Computed values

Task: estimate the r2SCAN result for BeCd2Hg2Te5 [P1].
Answer: reciprocal of the direction-averaged inverse hole effective mass 0.173 m_e, highest Γ-point phonon frequency of the simulation cell 402.5 cm^-1 and excess enthalpy over a mechanical mixture of I-4 BeCd<sub>4</sub>Te<sub>5</sub> and I-4 BeHg<sub>4</sub>Te<sub>5</sub> 1.975 meV/atom

Q: What does r2SCAN give for CoNiCuSn<sub>2</sub> [P3m1, No. 156] (+1% isotropic strain within the (11-20) plane)?
A: The ε<sub>zz</sub> (z normal to the (11-20) plane) is -0.850 %.